Computed values

| formula | symmetry | method | result |
|---|---|---|---|
| Hf2TiNi2Pd2P4 | #6 | DFT (r2SCAN) | sunlight absorbed by an opaque piece 48 %; daylight through a 10 nm film 23 %; width of hyperbolic range 0.00 eV; mean interband ε2 from 800 to 2500 nm 27 |
| LuPu2O6 | Immm | r²SCAN+U | sunlight absorbed by an opaque piece 79 %; daylight through a 10 nm film 72 %; mean interband ε2 from 800 to 2500 nm 2.4 |
| W2N3 | Cm | DFT (r2SCAN) | sunlight absorbed by an opaque piece 59 %; daylight through a 10 nm film 31 %; width of hyperbolic range 0.00 eV; mean interband ε2 from 800 to 2500 nm 4.6 |
| AgSc2InTe4 | #63 | r²SCAN+rVV10 | sunlight absorbed by an opaque piece 58 %; daylight through a 10 nm film 25 %; width of hyperbolic range 0.00 eV; mean interband ε2 from 800 to 2500 nm 4.5 |
| ZrOsSi | Pnma | DFT (r2SCAN) | sunlight absorbed by an opaque piece 50 %; daylight through a 10 nm film 22 %; width of hyperbolic range 0.00 eV; mean interband ε2 from 800 to 2500 nm 28 |
| ScAgGe | Pnma | DFT (r2SCAN) | sunlight absorbed by an opaque piece 47 %; daylight through a 10 nm film 20 %; width of hyperbolic range 0.00 eV; mean interband ε2 from 800 to 2500 nm 21 |
| AcZrAsO2 | Cmcm | DFT (r2SCAN) | sunlight absorbed by an opaque piece 73 %; daylight through a 10 nm film 66 %; width of hyperbolic range 0.00 eV; mean interband ε2 from 800 to 2500 nm 6.3 |
| Sr5Ge3 | #140 | DFT (r2SCAN) | sunlight absorbed by an opaque piece 59 %; daylight through a 10 nm film 25 %; width of hyperbolic range 0.00 eV; mean interband ε2 from 800 to 2500 nm 7.2 |
| LiSr2Ge3 | #69 | DFT (r2SCAN) | sunlight absorbed by an opaque piece 61 %; daylight through a 10 nm film 33 %; width of hyperbolic range 0.00 eV; mean interband ε2 from 800 to 2500 nm 11 |
| BaSn2As2 | #166 | r²SCAN+rVV10 | sunlight absorbed by an opaque piece 52 %; daylight through a 10 nm film 18 %; width of hyperbolic range 0.00 eV; mean interband ε2 from 800 to 2500 nm 8.8 |
| Ba2SrGe2 | #71 | DFT (r2SCAN) | sunlight absorbed by an opaque piece 56 %; daylight through a 10 nm film 28 %; width of hyperbolic range 0.00 eV; mean interband ε2 from 800 to 2500 nm 10 |
| YbMgSn | #189 | DFT (r2SCAN) | sunlight absorbed by an opaque piece 48 %; daylight through a 10 nm film 14 %; width of hyperbolic range 0.00 eV; mean interband ε2 from 800 to 2500 nm 18 |
| ThCr2Si2-type PuCo2Si2 | - | DFT (r2SCAN) | sunlight absorbed by an opaque piece 45 %; daylight through a 10 nm film 27 %; width of hyperbolic range 0.00 eV; mean interband ε2 from 800 to 2500 nm 37 |
| La2SiTe | #194 | r²SCAN+rVV10 | sunlight absorbed by an opaque piece 64 %; daylight through a 10 nm film 52 %; width of hyperbolic range 0.00 eV; mean interband ε2 from 800 to 2500 nm 11 |
| Co3NiAlGe3 | R3 | DFT (r2SCAN) | sunlight absorbed by an opaque piece 50 %; daylight through a 10 nm film 24 %; width of hyperbolic range 0.00 eV; mean interband ε2 from 800 to 2500 nm 29 |
| DyAuGe | P63mc | DFT (r2SCAN) | sunlight absorbed by an opaque piece 47 %; daylight through a 10 nm film 11 %; width of hyperbolic range 0.00 eV; mean interband ε2 from 800 to 2500 nm 13 |
| La2YP3 | #139 | r²SCAN+rVV10 | sunlight absorbed by an opaque piece 65 %; daylight through a 10 nm film 46 %; width of hyperbolic range 0.00 eV; mean interband ε2 from 800 to 2500 nm 9.1 |
| SrGaTeO5 | #15 | DFT (r2SCAN) | sunlight absorbed by an opaque piece 79 %; daylight through a 10 nm film 97 %; width of hyperbolic range 0.97 eV; mean interband ε2 from 800 to 2500 nm 2.6 |
| Sr3Ag2Sb4 | #12 | r²SCAN+rVV10 | sunlight absorbed by an opaque piece 53 %; daylight through a 10 nm film 40 %; width of hyperbolic range 0.00 eV; mean interband ε2 from 800 to 2500 nm 25 |
| NpCuPO | P4/nmm | DFT (r2SCAN) | sunlight absorbed by an opaque piece 56 %; daylight through a 10 nm film 38 %; mean interband ε2 from 800 to 2500 nm 20 |
| RaInSb | #62 | r²SCAN+rVV10 | sunlight absorbed by an opaque piece 57 %; daylight through a 10 nm film 26 %; width of hyperbolic range 0.00 eV; mean interband ε2 from 800 to 2500 nm 9.3 |
| La2GeSe | #59 | r²SCAN+rVV10 | sunlight absorbed by an opaque piece 63 %; daylight through a 10 nm film 47 %; width of hyperbolic range 0.00 eV; mean interband ε2 from 800 to 2500 nm 15 |
| ordered AuIn0.5Ga0.5Te2 | #82 | r²SCAN+rVV10 | sunlight absorbed by an opaque piece 63 %; daylight through a 10 nm film 46 %; width of hyperbolic range 0.00 eV; mean interband ε2 from 800 to 2500 nm 6.3 |
| Ag2HgSnTe4 | #121 | r²SCAN+rVV10 | sunlight absorbed by an opaque piece 67 %; daylight through a 10 nm film 54 %; width of hyperbolic range 0.00 eV; mean interband ε2 from 800 to 2500 nm 6.7 |